First-principles data

β-Si3N4 (P63/m), interstitial Ti, charge 0, spin 1, about Ci symmetry, nucleus: N with 3 Si at 1.73 to 1.74 Å, 3.29 Å from the atom with the most spin, mean of 2 alike | r²SCAN on HSE06 geometries (remark: this charge is never the stable one) | ¹⁴N nuclear quadrupole coupling constant -2.29 MHz | net spin within the atom's Voronoi cell 0.031 electrons